compound & space group & case & method & remark & result & measured \\
\hline
perovskite KZnF3 & Pm-3m & +2% uniaxial strain along [001] & DFT (PBEsol) & - & calculated density 3.975 g/cc; average nearest-neighbor distance ⟨d$_{NN}$⟩ 2.196 Å; distance from fluorine to the closest atom in its first coordination shell 2.018 Å; maximum distance from F to its first-shell neighbors 2.070 Å; avg. transverse strain ε$_T$ -0.522 % & unstrained KZnF3 (cubic perovskite, Pm-3m): density = 4.024 g/cm³ (295 K, X-ray density) \\
MoZrS$_4$ & Cmmm, orthorhombic & - & DFT (r2SCAN) & - & enthalpy of formation -1.03 eV per atom & - \\
Hf$_2$ZrVO$_8$ & Cmmm, orthorhombic & under biaxial strain of -2.4% in the (001) plane & DFT (PBEsol) & - & near-Fermi-level density of states (DOS, window half-width ≈ 0.4 eV) 0.300 states/eV per atom; spin polarization near E$_F$ 97.19 %; maximum site-projected spin moment 0.973 μB; energy relative to the unstrained structure 15.81 meV atom⁻¹; average in-plane normal stress (+ tensile, − compressive) -8.951 GPa & - \\
L10 FePd & - & - & DFT (PBE) & - & cell length a 2.709 Å; lattice parameter c 3.772 Å; calculated density 9.737 g/cc; average nearest-neighbor distance ⟨d$_{NN}$⟩ 2.688 Å & a = 2.73, c = 3.73 Å (L1_0, small primitive tetragonal cell) \\
SnSi7Ge8 & Cm & +1.2% biaxial strain in the (100) plane & GFN1-xTB (tight binding) & - & theoretical smallest valence-to-conduction band gap at the same k-point 0.642 eV & - \\
RbAgBrI & R3m, rhombohedral & - & PBE0@PBE & - & theoretical band gap 3.99 eV & - \\
Cu$_4$CoNiSn$_2$ & Amm2, orthorhombic & uniaxial strain ∥ [001]: +2.4%, transverse dimensions constant & DFT (PBE) & - & near-Fermi-level density of states (DOS, window half-width ≈ 0.2 eV) 0.589 states/eV per atom; energy relative to the unstrained structure 3.642 meV atom⁻¹; axial stress under uniaxial loading (tensile positive) 4.060 GPa & - \\
Co$_4$NiGe & P$\bar{6}$m2, hexagonal & - & MACE-MPA-0 (machine-learned potential) & - & atomic volume 11.4 Å³ per atom & - \\
IrSb3 & Im-3 & -2.4% uniaxial strain along [111], other dimensions held & DFT (r2SCAN) & - & average nearest-neighbor distance ⟨d$_{NN}$⟩ 2.611 Å; distance from iridium to the closest atom in its first coordination shell 2.606 Å; maximum distance from Ir to its first-shell neighbors 2.623 Å & - \\
Nb4BPTe2 & P-3m1 & +1.5% biaxial strain in the (0001) plane, other dimensions held & DFT (PBE) & doubtful & energy relative to the unstrained structure 6.127 meV atom⁻¹ & - \\
TaVNb2S10 & Cm & - & BLYP & - & theoretical band gap 0.00 eV & - \\
LiCaAlP2 & Pmmm & - & DFT (PBE) & - & frequency of the lowest Γ-point optical mode (negative values denote imaginary frequencies) 95.29 1/cm & - \\